DFT results

When non-crystalline Co50Ti50 (quenched melt, moments initialised ferromagnetically, phonons neglected) is calculated with LDA + Kubo-Greenwood on PBEsol geometries (remark: the same calculation in PBEsol missed its lab check on glasses; a learned potential made the glass), the residual resistivity of one spin channel alone (spin parallel to the starting moments) is 340 μΩ cm and the residual resistivity of one spin channel alone (spin antiparallel to the starting moments) is 340 μΩ cm. We ran PBE0-D3(BJ) on r²SCAN+rVV10 geometries on the reaction Nb-O + H2 → Nb-H + H-O of one molecule with one Nb-O bond in amorphous Nb2O5 (at one 1.89 Å bond picked as typical, with the attacked Nb bonded to 7 O, and the leaving O to 2 Nb at an angle of 139° to the bond) (remark: a learned potential made the glass) and found that its computed gap of the cell at Γ (before the molecule comes) is 4.86 eV and its computed gap of the cell at Γ (with the molecule beside it, before it reacts) is 4.86 eV. When O-site N near the a-Al2O3/a-InGaZn4O7 interface (a-Al2O3 side, 2.3 Å from interface 1, site with 4 Al nearest neighbors) is calculated with r²SCAN (remark: one site in one model; includes a wider rearrangement of the stack; not converged with the cell's size; the same calculation in HSE06 missed its lab check), the effective correlation energy U (charge +4) is 1.44 eV. When an O atom (bonded to 3 In and 1 Ga at 1.90 to 2.47 Å) in amorphous In-Ga oxide (In:Ga = 2:1) (defect-free, quenched sample 4) is calculated with r²SCAN (remark: such values missed their lab check; a learned potential made the glass), the quadrupole coupling C_Q of ¹⁷O is 2.60 MHz and the field-gradient asymmetry η is 0.16. We ran r²SCAN on an O atom (bonded to 1 Ga and 3 Zn at 1.92 to 2.26 Å) in gallium zinc oxide (amorphous, 1 Ga per 5 Zn) (melt-quench model no. 6, without defects) (remark: such values missed their lab check; a learned potential made the glass) and found that its quadrupole coupling C_Q of ¹⁷O is 5.68 MHz and its field-gradient asymmetry η is 0.37. When the [MoO2F(OH)(H2O)2]/[MoOF(OH)3(H2O)]⁻ half-cell couple (aq) is calculated with PBE0-D3(BJ)/SMD//B3LYP-D4 with no outer waters and a literature proton hydration energy (remark: the same calculation in ωB97M-V/SMD missed its lab check; the method's mean absolute error on like measurements is 0.38 V), the standard reduction potential vs SHE is -0.18 V. We ran HSE06 on a Ge–B defect pair (GeSi–BSi) in 4H-silicon carbide (4H polytype, charge 0, spin 1/2, on the hexagonal site of Si and the hexagonal site of Si, about C1 symmetry, nucleus: B with 3 C at 1.64 to 1.67 Å, part of the defect, 2.42 Å from the atom with the most spin) (remark: in a test radical the isotropic part was over 25% off the all-electron value) and found that its isotropic ¹¹B hyperfine coupling a is -2.37 MHz and its axial ¹¹B hyperfine coupling b (A∥ = a + 2b) is 1.93 MHz. When Si-doped InAlP2 (P-4m2, 1.4×10²¹ cm⁻³, 12.5% of In sites substituted) (ordered alloy, neutral dopants in a periodic supercell, undoped r2SCAN lattice parameters, without SOC) is calculated with TASK on r²SCAN geometries (remark: the same calculation in HSE06 missed its lab check), the optical effective mass along c (undoped host with as many electrons in rigid bands) is 0.381 m_e and the optical effective mass perpendicular to c (undoped host with as many electrons in rigid bands) is 0.504 m_e. When Se-doped AlN (P63mc, 2.78% of N sites substituted, 1.3×10²¹ cm⁻³) (periodic charge-neutral dopants, lattice of the undoped crystal from r2SCAN, site point group m, no spin-orbit coupling) is calculated with LAK on r²SCAN geometries (remark: not checked against measurements), the magnetic moment per dopant is 1 μB, the magnetic moment on Se is 0.00 μB and the magnetic moment on Se's neighbors is 0.13 μB. We ran ωB97X-D3(BJ) on the reaction of SiBr2F2 with HF to form SiBrF3 and HBr in the gas phase and found that its Si-F distance (new bond in the first product) is 1.57 Å, its Si-F Mayer bond order (new bond in the first product) is 1.19, its Hirshfeld charge on the Si in the first product is 0.56 e, its H-Br distance (new bond in the second product) is 1.42 Å and its H-Br Mayer bond order (new bond in the second product) is 0.99. When the etch step (*Si)2(*SiH)SiH → the surface without it + SiH2(g) (SiH2 leaving, with its neighbour's H) on (100) silicon with a 2×1 dimer reconstruction and every dimer atom singly H-terminated (in-plane cell area of 1.18 nm²) is calculated with r²SCAN+rVV10 (remark: the saddle covers only part of the step), the change in the cell's outward dipole (at the transition state, from the surface before the step) is 0.01 e Å and the Hirshfeld charge of the reacting H atom (at the transition state) is -0.06 e. We ran HSEsol on a Mg–Hf defect pair (MgAl–HfAl) in w-aluminum nitride (lowest-energy configuration for each charge state) (remark: not checked against measurements) and found that its lowest principal value of the elastic dipole (positive if it expands the crystal) (charge 0) is 9.7 eV, its middle principal value of the elastic dipole (positive if it expands the crystal) (charge 0) is 19.0 eV and its highest principal value of the elastic dipole (positive if it expands the crystal) (charge 0) is 20.3 eV. When an O vacancy (charge +2; 0.1 Å into the amorphous Al2O3 from the interface; nearest its centre are O at 1.9 Å, Al at 1.9 Å and O at 2.1 Å) in a stack of amorphous Al2O3 film on bixbyite-phase In2O3(001) is calculated with PBEsol on HSE06 geometries (remark: atoms' shifts narrowly missed their lab check; one small model of the interface; includes a wider rearrangement of the stack), the initial-state O 1s binding-energy shift caused by the defect (one atom 1.9 Å from the defect's centre) is 1.90 eV, the initial-state Al 2p binding-energy shift caused by the defect (one atom 1.9 Å from the defect's centre) is 0.79 eV, the initial-state O 1s binding-energy shift caused by the defect (one atom 2.1 Å from the defect's centre) is 1.36 eV, the initial-state In 3d binding-energy shift caused by the defect (one atom 2.2 Å from the defect's centre) is 1.24 eV, the initial-state O 1s binding-energy shift caused by the defect (one atom 2.4 Å from the defect's centre) is 1.15 eV and the initial-state In 3d binding-energy shift caused by the defect (one atom 2.5 Å from the defect's centre) is 1.28 eV. When Mn migration by the vacancy mechanism in IrO2 (P42/mnm) (on Ir's site, paired with a vacancy of Ir) is calculated with r²SCAN (remark: not checked against measurements), the solute-vacancy binding energy (positive if they attract) is 0.07 eV. We ran r²SCAN ΔSCF on an O atom (neighbours Zn at 1.94 Å (which has 3 O), Zn at 1.97 Å (4 O), Zn at 2.04 Å (4 O), In at 2.14 Å (5 O); 2.63 Å from the defect) at interstitial H (charge -1; as H on metal; nearest metals Zn at 1.6 Å, Zn at 1.6 Å, Zn at 2.6 Å, Zn at 2.7 Å and Zn at 2.9 Å) in amorphous In-Zn oxide (In:Zn = 1:5) (remark: not checked against measurements; a learned potential made the glass; the structure isn't a minimum in HSE06; usually not the lowest form at this charge; includes a lasting rearrangement of the glass; without the cell's charged background, about 0.2 eV higher per unit of positive charge) and found that its core-level O 1s binding-energy shift (relative to its element's mean in the defect-free film) is -0.03 eV. We ran r²SCAN ΔSCF on r²SCAN+rVV10 geometries on a C atom (in C2H5O; bonded to 2 H, O and C) of the adsorbed product of the step OH* + EtOH → OEt* + H2O on hydroxylated rutile SnO2(110) with 4.7 terminal and 4.7 bridging OH per nm² (surface coverage 0.78 nm⁻²) (remark: not checked against measurements; the product may have lower forms) and found that its core-level C 1s binding-energy shift (relative to C bonded to 2 H, O and C in gaseous EtOH) is -1.34 eV, its initial-state part of the C 1s shift (relative to C bonded to 2 H, O and C in gaseous EtOH) is 0.12 eV and its final-state (screening) part of the C 1s shift (relative to C bonded to 2 H, O and C in gaseous EtOH) is -1.46 eV.